DFT results

According to DFT (LDA), ordered Ga0.5Al0.5ScO3 (space group R3, rhombohedral) (remark: doubtful: it includes the strain energy of another functional's geometry) has a ΔE_mix vs. R3 GaAl3O6 and R3 GaSc3O6 of 13.40 meV per atom.